Relaxed structures from a DFT study of P on Sb's site at the Ga core of the 30° Shockley partial in GaSb (F-43m)

They can include metastable forms and reference structures, such as a clean host or a free molecule. Learned potentials proposed many of the starting structures, and made any amorphous part.

The defect in the dipole's cell (Ga288PSb287, charge +2), relaxed in r2SCAN:
576
Lattice="23.1983 -21.2788 1.0439 21.9976 21.2788 -0.9209 0 0 17.3492" pbc="T T T"
Sb 13.512 10.189 -0.391
Ga 16.032 11.076 -0.261
Ga 31.076 11.06 -0.317
Sb 18.6 6.642 -0.199
Sb 26.128 6.624 -0.166
Ga 21.111 7.512 -0.166
Ga 28.624 7.502 -0.223
Sb 21.082 10.17 -0.183
Sb 28.591 10.155 -0.232
Ga 23.588 11.046 -0.179
Sb 16.054 13.749 -0.241
Ga 18.584 14.599 -0.157
Ga 26.09 14.587 -0.174
Sb 23.708 3.086 -0.076
Ga 18.669 3.986 -0.124
Ga 26.202 3.97 -0.103
Sb 23.59 13.705 -0.142
Sb 26.118 17.245 -0.093
Sb 18.656 17.258 -0.063
Ga 21.174 18.157 -0.041
Ga 23.834 0.431 0.056
Ga 16.46 0.451 0.061
Sb 14.016 -0.482 0.151
Ga 14.037 -3.146 0.305
Ga 29.072 -3.097 0.27
Sb 31.691 -7.504 0.437
Sb 34.226 -3.885 0.439
Ga 11.61 -6.83 0.499
Ga 34.207 -6.566 0.54
Sb 11.627 -4.215 0.506
Sb 9.078 -7.586 0.634
Ga 6.607 -3.131 0.765
Ga 36.765 -3.032 0.93
Sb 6.647 -0.452 0.929
Ga 4.211 0.483 1.042
Sb 44.558 -0.451 1.162
Ga 42.068 0.449 1.221
Sb 36.917 -0.385 1.323
Sb 4.564 3.123 1.302
Ga 7.12 3.992 1.371
Sb 7.178 6.652 1.478
Ga 37.317 4.021 1.59
Sb 37.359 6.667 1.648
Ga 9.715 7.502 1.692
Sb 12.357 3.047 1.83
Sb 34.828 3.205 1.827
Ga 32.367 7.552 1.793
Sb 32.344 10.194 1.822
Ga 12.253 11.097 1.754
Ga 14.863 3.98 1.949
Sb 14.806 6.641 1.861
Sb 29.889 6.631 1.934
Sb 17.301 10.191 1.923
Ga 27.339 11.036 1.945
Sb 10.363 -0.675 2.005
Ga 29.954 3.975 2.005
Sb 22.37 6.628 2.013
Ga 17.322 7.528 1.951
Ga 24.873 7.504 2.003
Sb 24.839 10.16 1.988
Ga 19.82 11.056 1.981
Sb 19.833 13.716 2.017
Sb 27.329 13.689 1.977
Ga 22.343 14.598 2.033
Sb 32.515 -0.446 2.139
Sb 19.939 3.096 2.069
Sb 27.467 3.086 2.067
Ga 22.443 3.971 2.08
Sb 22.397 17.258 2.124
Ga 24.903 18.153 2.101
Sb 25.14 -0.453 2.214
Ga 20.098 0.444 2.246
Ga 27.636 0.432 2.17
Ga 22.755 -17.269 2.338
Sb 17.61 -0.448 2.291
Ga 12.732 0.439 2.263
Sb 20.25 -18.169 2.371
Sb 22.831 -14.613 2.43
Ga 25.342 -13.726 2.44
Ga 22.834 -6.643 2.443
Sb 22.773 -3.985 2.373
Ga 17.755 -3.103 2.398
Ga 25.278 -3.107 2.378
Ga 17.847 -13.718 2.49
Sb 17.855 -11.066 2.522
Sb 25.369 -11.067 2.475
Ga 20.353 -10.181 2.474
Ga 27.885 -10.188 2.521
Sb 20.332 -7.525 2.458
Sb 27.878 -7.528 2.496
Ga 15.316 -6.664 2.537
Sb 15.273 -4.008 2.483
Sb 30.353 -3.983 2.482
Ga 32.863 -3.061 2.536
Ga 30.393 -6.643 2.58
Ga 10.337 -3.265 2.612
Ga 34.812 0.688 2.646
Sb 32.939 -11.097 2.686
Ga 12.851 -10.225 2.662
Sb 12.835 -7.582 2.692
Sb 35.473 -7.502 2.741
Ga 7.825 -6.717 2.821
Sb 7.84 -4.072 2.881
Ga 38.002 -6.65 2.976
Ga 8.104 0.454 2.992
Sb 38.057 -3.989 3.07
Ga 40.604 -3.129 3.155
Sb 3.032 -0.456 3.208
Ga 0.554 0.456 3.269
Sb 40.872 -0.474 3.389
Ga 38.402 0.397 3.454
Sb 8.428 3.07 3.526
Sb 38.535 3.081 3.72
Ga 36.119 7.541 3.839
Ga 10.996 3.886 3.923
Sb 10.991 6.577 3.893
Ga 33.628 4.165 3.986
Sb 33.593 6.77 3.979
Ga 13.511 7.503 4.005
Sb 13.512 10.182 3.951
Ga 31.097 11.046 4.017
Sb 18.59 6.641 4.139
Ga 28.637 7.514 4.109
Sb 28.598 10.166 4.103
Ga 16.033 11.065 4.086
Sb 16.053 13.732 4.118
Sb 16.148 3.094 4.162
Sb 31.21 3.086 4.161
Ga 18.661 3.981 4.216
Ga 26.208 3.967 4.232
Sb 26.141 6.624 4.168
Ga 21.104 7.511 4.173
Sb 21.08 10.171 4.153
Ga 23.588 11.05 4.158
Sb 23.597 13.712 4.192
Ga 18.576 14.597 4.189
Ga 26.102 14.595 4.161
Sb 26.153 17.257 4.24
Ga 31.282 0.406 4.32
Sb 23.714 3.088 4.258
Sb 18.634 17.257 4.288
Ga 21.151 18.152 4.305
Sb 28.811 -0.458 4.399
Sb 21.398 -0.448 4.4
Ga 16.293 0.447 4.43
Ga 23.887 0.435 4.377
Sb 23.99 -18.161 4.504
Ga 26.513 -17.261 4.519
Ga 21.513 -3.103 4.533
Sb 13.791 -0.476 4.544
Ga 19.015 -17.274 4.559
Sb 19.084 -14.617 4.644
Sb 26.593 -14.604 4.614
Ga 21.583 -13.726 4.606
Sb 21.601 -11.067 4.642
Ga 24.108 -10.184 4.64
Sb 24.091 -7.526 4.622
Ga 19.079 -6.648 4.629
Sb 19.02 -3.992 4.564
Sb 26.546 -3.994 4.571
Ga 14.01 -3.126 4.646
Ga 29.055 -3.103 4.614
Ga 29.118 -13.724 4.68
Sb 29.156 -11.059 4.704
Ga 16.607 -10.188 4.701
Sb 16.585 -7.537 4.691
Ga 26.602 -6.651 4.65
Sb 14.124 -11.1 4.792
Ga 31.681 -10.179 4.828
Sb 31.697 -7.502 4.772
Ga 11.549 -6.656 4.846
Sb 34.245 -3.883 4.773
Ga 34.217 -6.568 4.872
Sb 11.523 -3.985 4.859
Sb 9.073 -7.582 4.972
Ga 6.666 -3.144 5.096
Ga 36.811 -3.079 5.244
Sb 6.901 -0.475 5.207
Ga 34.898 0.689 5.164
Ga 4.397 0.454 5.333
Sb 44.499 -0.457 5.545
Ga 42.02 0.45 5.625
Sb 4.587 3.112 5.628
Sb 37.188 -0.462 5.671
Ga 7.132 3.982 5.689
Sb 7.188 6.647 5.803
Ga 37.342 4.05 5.908
Sb 37.367 6.687 5.993
Ga 9.72 7.502 6.023
Sb 34.874 3.184 6.073
Ga 12.252 11.101 6.091
Sb 12.318 3.029 6.188
Sb 14.794 6.624 6.206
Ga 32.361 7.564 6.186
Sb 32.343 10.201 6.184
Ga 14.844 3.956 6.295
Ga 29.943 3.982 6.308
Sb 22.374 6.627 6.346
Sb 29.883 6.637 6.276
Ga 17.313 7.516 6.294
Ga 24.876 7.501 6.335
Sb 17.299 10.181 6.269
Sb 24.838 10.157 6.322
Ga 19.818 11.049 6.318
Ga 27.338 11.03 6.283
Sb 27.323 13.683 6.319
Sb 32.753 -0.383 6.42
Sb 19.946 3.096 6.403
Sb 27.459 3.086 6.411
Ga 22.448 3.971 6.416
Sb 19.837 13.71 6.353
Ga 22.347 14.597 6.368
Ga 24.913 18.159 6.425
Ga 20.127 0.444 6.542
Sb 22.406 17.257 6.453
Sb 17.645 -0.453 6.561
Sb 25.103 -0.456 6.585
Ga 27.585 0.432 6.561
Sb 20.241 -18.165 6.72
Ga 22.748 -17.265 6.683
Sb 22.77 -3.987 6.717
Ga 17.758 -3.108 6.721
Ga 25.273 -3.11 6.721
Sb 22.827 -14.608 6.771
Ga 17.857 -13.71 6.827
Ga 25.338 -13.716 6.781
Sb 25.371 -11.058 6.813
Ga 20.355 -10.178 6.816
Sb 20.33 -7.523 6.804
Sb 27.889 -7.515 6.833
Ga 22.832 -6.643 6.786
Sb 15.277 -4.014 6.802
Sb 30.379 -3.959 6.814
Ga 12.567 0.423 6.763
Sb 17.858 -11.06 6.864
Ga 27.889 -10.177 6.862
Ga 15.322 -6.67 6.862
Ga 30.409 -6.624 6.913
Ga 32.894 -3.019 6.86
Sb 32.941 -11.097 7.022
Ga 12.856 -10.237 6.962
Sb 12.841 -7.593 6.956
Sb 35.468 -7.498 7.084
Ga 10.306 -3.259 7.135
Ga 7.819 -6.73 7.165
Ga 37.996 -6.649 7.33
Sb 7.816 -4.088 7.253
Sb 38.04 -3.985 7.439
Ga 40.582 -3.12 7.509
Sb 3.087 -0.448 7.481
Ga 7.934 0.481 7.492
Ga 0.604 0.457 7.569
Sb 10.287 -0.666 7.746
Sb 40.767 -0.457 7.79
Ga 38.284 0.473 7.946
Sb 8.39 3.093 7.882
Sb 38.507 3.133 8.082
Sb 10.982 6.587 8.235
Ga 36.117 7.548 8.186
Ga 10.974 3.9 8.272
Ga 33.652 3.989 8.304
Sb 33.633 6.648 8.31
Ga 13.505 7.508 8.344
Sb 13.513 10.189 8.288
Sb 28.591 10.154 8.442
Ga 16.034 11.072 8.429
Ga 31.078 11.056 8.361
Sb 16.167 3.089 8.497
Sb 31.179 3.117 8.489
Ga 18.669 3.986 8.55
Sb 18.6 6.642 8.475
Sb 26.13 6.623 8.509
Ga 21.111 7.512 8.508
Ga 28.626 7.501 8.452
Sb 21.082 10.17 8.491
Ga 23.588 11.046 8.494
Sb 16.057 13.743 8.466
Sb 23.589 13.705 8.53
Ga 18.585 14.598 8.523
Ga 26.09 14.587 8.499
Ga 31.423 0.477 8.569
Sb 23.709 3.085 8.599
Ga 26.205 3.968 8.573
Sb 26.118 17.245 8.58
Sb 18.656 17.257 8.614
Ga 21.174 18.157 8.637
Sb 28.927 -0.447 8.701
Ga 23.838 0.431 8.736
Ga 16.46 0.45 8.735
Sb 24.001 -18.16 8.836
Ga 26.524 -17.262 8.846
Sb 14.016 -0.482 8.825
Sb 21.345 -0.448 8.752
Ga 19.011 -17.272 8.909
Sb 26.599 -14.605 8.943
Ga 21.581 -13.725 8.948
Sb 19.005 -3.988 8.904
Sb 26.561 -3.983 8.908
Ga 21.5 -3.102 8.872
Ga 29.074 -3.097 8.948
Sb 19.08 -14.614 8.988
Ga 29.126 -13.732 9.01
Sb 21.606 -11.066 8.981
Sb 29.158 -11.065 9.04
Ga 16.596 -10.192 9.042
Ga 24.112 -10.18 8.98
Sb 16.568 -7.537 9.033
Sb 24.101 -7.522 8.96
Ga 19.064 -6.645 8.97
Ga 26.613 -6.642 8.987
Ga 14.037 -3.146 8.979
Sb 14.1 -11.078 9.136
Sb 31.693 -7.501 9.112
Sb 34.224 -3.875 9.119
Ga 31.682 -10.178 9.163
Ga 11.61 -6.831 9.171
Ga 34.209 -6.56 9.213
Sb 11.627 -4.216 9.178
Sb 9.079 -7.588 9.31
Ga 6.607 -3.131 9.438
Ga 36.772 -3.046 9.606
Sb 6.646 -0.452 9.602
Ga 4.21 0.484 9.715
Sb 44.561 -0.454 9.866
Ga 42.071 0.445 9.943
Sb 4.564 3.124 9.975
Ga 7.12 3.994 10.045
Sb 36.966 -0.414 10.109
Sb 7.179 6.656 10.153
Ga 37.321 4.024 10.306
Sb 37.361 6.669 10.34
Ga 9.716 7.507 10.367
Ga 12.255 11.108 10.43
Sb 12.357 3.046 10.505
Sb 34.838 3.188 10.51
Sb 14.807 6.639 10.536
Ga 32.371 7.545 10.482
Sb 32.345 10.188 10.502
Ga 14.863 3.978 10.624
Sb 29.89 6.63 10.612
Ga 17.324 7.522 10.629
Sb 17.305 10.184 10.606
Ga 27.339 11.035 10.619
Sb 27.329 13.689 10.65
Sb 10.363 -0.675 10.674
Sb 19.94 3.095 10.743
Sb 27.468 3.085 10.746
Ga 29.954 3.975 10.686
Sb 22.37 6.627 10.687
Ga 24.873 7.503 10.677
Sb 24.839 10.159 10.661
Ga 19.822 11.053 10.656
Sb 19.837 13.713 10.693
Ga 22.347 14.595 10.708
Sb 32.54 -0.428 10.826
Ga 22.443 3.971 10.754
Sb 22.402 17.255 10.799
Ga 24.907 18.152 10.775
Sb 25.147 -0.452 10.896
Ga 12.732 0.439 10.937
Ga 20.097 0.443 10.92
Ga 27.647 0.431 10.861
Ga 22.757 -17.268 11.019
Sb 22.774 -3.985 11.049
Sb 17.609 -0.449 10.965
Sb 20.252 -18.169 11.057
Sb 22.832 -14.612 11.108
Ga 25.344 -13.724 11.117
Sb 20.332 -7.524 11.134
Ga 22.834 -6.641 11.119
Ga 17.755 -3.104 11.072
Ga 25.279 -3.106 11.055
Ga 17.85 -13.718 11.172
Sb 17.856 -11.066 11.199
Sb 25.372 -11.064 11.151
Ga 20.353 -10.18 11.151
Ga 27.888 -10.183 11.197
Sb 27.883 -7.523 11.172
Ga 15.315 -6.665 11.211
Sb 15.272 -4.009 11.157
Sb 30.363 -3.974 11.159
Ga 32.874 -3.042 11.225
Ga 12.851 -10.225 11.333
Ga 30.399 -6.633 11.255
Ga 10.336 -3.264 11.285
Ga 34.85 0.673 11.35
Sb 32.942 -11.09 11.361
Sb 12.835 -7.582 11.365
Sb 35.477 -7.487 11.418
Ga 7.825 -6.717 11.494
Sb 7.84 -4.072 11.554
Ga 37.998 -6.617 11.676
Ga 8.106 0.455 11.663
Sb 38.049 -3.94 11.782
Ga 40.608 -3.129 11.833
Sb 3.046 -0.457 11.887
Ga 0.573 0.457 11.955
Sb 40.836 -0.476 12.109
Sb 8.429 3.071 12.199
Ga 38.333 0.334 12.334
Sb 38.519 3.047 12.438
Ga 36.112 7.553 12.517
Ga 10.997 3.887 12.597
Sb 10.992 6.578 12.567
Sb 13.514 10.185 12.624
Ga 33.641 4.132 12.676
Sb 33.599 6.746 12.663
Ga 13.512 7.505 12.679
Ga 31.095 11.049 12.692
Sb 16.148 3.092 12.836
Sb 31.212 3.087 12.842
Sb 18.593 6.635 12.814
Sb 26.139 6.625 12.842
Ga 21.105 7.509 12.847
Ga 28.635 7.514 12.785
Sb 21.082 10.169 12.828
Sb 28.597 10.166 12.778
Ga 23.59 11.049 12.832
Ga 16.033 11.067 12.763
Sb 16.057 13.738 12.796
Ga 26.105 14.594 12.836
Sb 23.713 3.088 12.933
Ga 18.662 3.977 12.891
Ga 26.207 3.969 12.908
Sb 23.601 13.709 12.866
Ga 18.582 14.595 12.865
Sb 26.156 17.255 12.914
Ga 31.324 0.411 13.02
Sb 18.64 17.253 12.962
Ga 21.157 18.147 12.98
Sb 28.843 -0.451 13.086
Sb 21.396 -0.448 13.074
Ga 16.291 0.446 13.104
Ga 23.884 0.435 13.052
Sb 23.998 -18.159 13.182
Ga 19.004 -17.297 13.247
Ga 26.52 -17.256 13.194
Sb 19.019 -3.992 13.238
Sb 26.549 -3.991 13.246
Ga 21.512 -3.103 13.207
Sb 13.789 -0.476 13.218
Sb 19.078 -14.632 13.324
Sb 26.599 -14.598 13.289
Ga 21.577 -13.733 13.283
Sb 21.6 -11.072 13.318
Ga 24.106 -10.185 13.315
Sb 24.092 -7.526 13.297
Ga 19.078 -6.647 13.304
Ga 26.604 -6.649 13.325
Ga 14.009 -3.127 13.32
Ga 29.059 -3.1 13.29
Ga 29.124 -13.714 13.355
Sb 29.166 -11.047 13.379
Ga 16.606 -10.187 13.377
Sb 16.584 -7.536 13.366
Sb 31.718 -7.473 13.447
Sb 14.119 -11.092 13.468
Ga 31.693 -10.157 13.502
Ga 11.548 -6.655 13.519
Ga 34.243 -6.517 13.546
Sb 11.522 -3.983 13.532
Sb 34.294 -3.812 13.454
Sb 9.072 -7.58 13.646
Ga 6.668 -3.143 13.77
Ga 36.853 -2.852 13.95
Sb 6.912 -0.476 13.881
Ga 35.07 0.614 13.861
Ga 4.412 0.455 14.007
Sb 44.514 -0.464 14.222
P 37.17 -0.439 14.309
Ga 42.038 0.439 14.307
Sb 4.593 3.113 14.302
Ga 7.136 3.985 14.363
Sb 7.191 6.65 14.477
Ga 37.34 4.087 14.591
Sb 37.364 6.712 14.669
Ga 9.723 7.507 14.696
Sb 34.906 3.14 14.752
Ga 12.255 11.11 14.762
Sb 12.318 3.028 14.862
Sb 14.794 6.623 14.879
Ga 32.359 7.564 14.856
Sb 17.302 10.176 14.939
Sb 32.341 10.202 14.856
Ga 14.844 3.955 14.969
Ga 29.942 3.982 14.986
Sb 22.373 6.627 15.021
Sb 29.881 6.637 14.95
Ga 17.314 7.511 14.967
Ga 24.875 7.502 15.009
Sb 24.838 10.158 14.997
Ga 19.821 11.047 14.993
Ga 27.338 11.031 14.958
Sb 19.841 13.707 15.028
Sb 27.324 13.683 14.995
Ga 22.351 14.594 15.042
Sb 32.829 -0.378 15.107
Sb 19.945 3.095 15.078
Sb 27.458 3.087 15.085
Ga 22.447 3.972 15.09
Sb 22.41 17.253 15.128
Ga 24.916 18.157 15.099
Sb 17.643 -0.453 15.235
Ga 20.124 0.443 15.216
Ga 27.584 0.432 15.232
Sb 25.102 -0.456 15.256
Sb 20.252 -18.176 15.397
Ga 22.754 -17.264 15.359
Sb 22.828 -14.609 15.446
Sb 22.769 -3.986 15.391
Ga 17.757 -3.108 15.396
Ga 25.272 -3.109 15.395
Ga 12.567 0.423 15.438
Ga 17.859 -13.706 15.502
Ga 25.339 -13.715 15.455
Sb 17.859 -11.057 15.538
Sb 25.373 -11.057 15.487
Ga 20.355 -10.176 15.491
Ga 27.891 -10.174 15.536
Sb 20.33 -7.522 15.478
Sb 27.893 -7.513 15.507
Ga 15.321 -6.668 15.536
Ga 22.831 -6.643 15.46
Sb 15.276 -4.013 15.476
Sb 30.383 -3.955 15.488
Ga 32.897 -3.013 15.536
Ga 12.851 -10.229 15.636
Sb 12.838 -7.587 15.631
Ga 30.413 -6.62 15.586
Sb 32.944 -11.09 15.695
Sb 35.469 -7.486 15.754
Ga 7.819 -6.727 15.839
Ga 10.306 -3.259 15.811
Sb 7.816 -4.086 15.928
Ga 37.986 -6.603 15.981
Sb 38.041 -3.924 16.1
Ga 40.594 -3.111 16.18
Sb 3.102 -0.451 16.151
Ga 0.625 0.457 16.236
Ga 7.937 0.482 16.169
Sb 10.288 -0.667 16.425
Sb 40.711 -0.45 16.428
Ga 38.166 0.399 16.393
Sb 8.391 3.094 16.557
Sb 38.489 3.075 16.719
Ga 10.975 3.9 16.946
Sb 10.982 6.587 16.908
Ga 36.108 7.564 16.858
Ga 33.657 3.984 16.961
Sb 33.63 6.646 16.974
Ga 13.506 7.509 17.016
Ga 31.431 0.47 17.228
Sb 16.166 3.089 17.172
Sb 31.184 3.113 17.16
Sb 21.342 -0.448 17.425
Sb 28.929 -0.446 17.365
Sb 24.008 -18.161 17.509
Ga 26.529 -17.262 17.52
Ga 21.499 -3.102 17.546
Ga 18.991 -17.296 17.572
Sb 26.6 -14.605 17.617
Ga 21.573 -13.734 17.621
Sb 24.099 -7.524 17.633
Ga 19.064 -6.644 17.643
Sb 19.004 -3.987 17.578
Sb 26.559 -3.985 17.58
Sb 19.071 -14.631 17.658
Ga 29.127 -13.733 17.685
Sb 21.602 -11.073 17.654
Sb 29.158 -11.066 17.714
Ga 16.595 -10.189 17.715
Ga 24.109 -10.184 17.653
Sb 16.568 -7.535 17.707
Ga 26.611 -6.644 17.659
Sb 14.096 -11.067 17.809
Ga 31.681 -10.18 17.838
